Simulation summary

compound, symmetry, method, E_form [eV/atom]
Ca2Ge2Si, #141, r²SCAN, -0.54